DFT results

crystal, case, theory, shortest bond from adsorbate O to surface Ru [Å], shortest bond from adsorbate O to surface Al [Å]
O3 adsorbed on bare RuAl(110), "coverage 1.00 per nm², reacted: split into 3 × O (on Al and Ru), 2 O-O bonds opened", r2SCAN+rVV10, 2.01, 1.77